r2SCAN+rVV10 run on clean Pt(111), reaction Ru(chd)(CO)3 → C9H7O3Ru* + H* (by C-H scission; Ru(chd)(CO)3 = tricarbonyl(1,3-cyclohexadiene)ruthenium), 1.07 nm² of surface per supercell (remark: its electronic state is in doubt) finished: C–H separation at the saddle point for the bond that breaks = 1.65 Å, lower bound on the imaginary frequency of the transition state = 766 1/cm
r2SCAN+rVV10 run on clean W(110), reaction phenol → C6H5O* + H* (by C-H scission), 1.13 nm² of surface per supercell finished: C–H separation at the saddle point for the bond that breaks = 1.66 Å, lower bound on the imaginary frequency of the transition state = 1153 1/cm
r2SCAN+rVV10 run on clean Ru(0001), reaction HCOOH → CHO2* + H* (by C-H scission), 1.01 nm² of surface per supercell (remark: the saddle may be that of another motion) finished: C–H separation at the saddle point for the bond that breaks = 1.09 Å, lower bound on the imaginary frequency of the transition state = 85 1/cm
r2SCAN+rVV10 run on bare Cu(111), reaction C6H6 → C6H5* + H* (by C-H scission), 0.88 nm² cell finished: C–H separation at the saddle point for the bond that breaks = 1.77 Å, lower bound on the imaginary frequency of the transition state = 1080 1/cm, zero-point correction to the TS energy referenced to the separated reactants = -0.22 eV
r2SCAN+rVV10 run on clean Mo(110), reaction Zr(NMe2)4 → C8H23N4Zr* + H* (by C-H scission; Zr(NMe2)4 = tetrakis(dimethylamido)zirconium), 1.12 nm² of surface per supercell (remark: crowded by its periodic images) finished: C–H separation at the saddle point for the bond that breaks = 1.51 Å, lower bound on the imaginary frequency of the transition state = 1099 1/cm, zero-point correction to the TS energy referenced to the separated reactants = -0.14 eV